First-principles data

## 4H-SiC(0001) slab with every top-layer silicon atom terminated by one OH group, bis(ethylcyclopentadienyl)ruthenium adsorbed, 0.98 nm² cell
rev-vdW-DF2//r2SCAN+rVV10 results
remark: not checked against measurements; on the hexagonally stacked one of this polytype's two terraces
adsorption energy for molecular (undissociated) adsorption, negative if favourable: -0.70 eV